Calculated properties

Formula & Functional & Remark & Common logarithm of the desorption rate coefficient k$_{des}$ in s⁻¹ at 200 °C & Common logarithm of the desorption rate coefficient k$_{des}$ in s⁻¹ at 300 °C & Common logarithm of the desorption rate coefficient k$_{des}$ in s⁻¹ at 400 °C \\
\hline
IrF6 adsorbed on Ir(211) & detailed balance with unit sticking on r2SCAN+rVV10//rev-vdW-DF2 & the same calculation in rev-vdW-DF2 missed its lab check on binding energies; some starts fell apart, so it may be short-lived & -20.0 & -13.7 & -9.3 \\
MoOF$_4$ on the (111) surface of molybdenum & detailed balance with unit sticking on rev-vdW-DF2 & this method missed its lab check on binding energies; some starts fell apart, so it may be short-lived & -31.4 & -22.9 & -16.9 \\